Computed values

Formula & Space group & Theory & Remark & Result \\
\hline
rhombohedral LiAgCl2 & R-3m, no. 166 & MACE-MPA-0+D3(BJ) (machine-learned potential) & without LO-TO splitting & highest-frequency Γ mode without LO–TO splitting 291 cm^-1 \\
hexagonal AlB5N6 & P-62m, no. 189 & GFN1-xTB (tight binding) & doubtful & harmonic mean of the directional hole effective masses 1.474 m0 \\